LiYS2 (space group P4/mmm) | r²SCAN | unit-cell edge length a 3.910 Å | length of lattice vector c 5.298 Å | density ρ 3.280 g/cm³ | average distance from each atom to its closest neighbor 2.649 Å
Ba4SeTe3 (space group Pmmm) | r2SCAN0+SOC | mean atomic volume 42.0 A^3/atom
phi-AgIn2 (space group I4/mcm), at 0.5 GPa | LDA | electronic DOS in a window of about ±0.2 eV centered on the Fermi energy 0.402 states/eV per atom
GeSi3 (space group P-6m2) | GFN1-xTB (tight binding) | mean atomic volume 22.6 A^3/atom